With r²SCAN on r²SCAN+rVV10 geometries, we obtain for an m-HfO₂ (111) slab in vacuum (P21/c, 5 cation layers) (H₂O uptake: 4 per 49 Å² per face) (remark: the same calculation in r2SCAN+rVV10 missed its lab check) a surface energy (mean of both faces, relative to the crystal and free H2O at 0 K) of -0.19 J/m2 and a [E(slab + n H₂O) − E(bare slab) − n E(H₂O)]/n of -1.272 eV.
With r²SCAN+rVV10//rev-vdW-DF2, we obtain for AlMo₃ (210) (Pm3̄n, cubic) (outer planes as cut: Mo/Al/Mo/AlMo4 at depths of 0.0/0.6/1.1/1.7 Å) (remark: not checked against measurements) a surface energy (at mid-range chemical potentials) of 3.31 J/m2.